Formula  Space group  System  Functional  Computed energy band gap [eV]
HgVO3  P-1  -  N12-SX  2.88
Nb2Ru6B  Fm-3m  (111) surface, 18.2 Å film  hybrid DFT (HSE06)  0.00
MgCo4Ge6  I-42m  (001) surface, 8.6 Å film  DFT (PBEsol)  0.00
Sn3Ge3Si2C4  P1  -  DFT (r2SCAN)  0.00